formula & system & method & shortest H-Si distance from the solute [Å] & shortest H-Ti distance from the solute [Å] & Bader charge of the H solute [e] & Voronoi volume of the H solute [Å³] \\
\hline
H interstitial in the (101) twin boundary of TiSi$_2$ with the C54 structure & most stable site, one solute atom per 0.80 nm², with a the shortest axis and c the longest & r2SCAN meta-GGA & 1.79 & 1.84 & -0.67 & 8.1 \\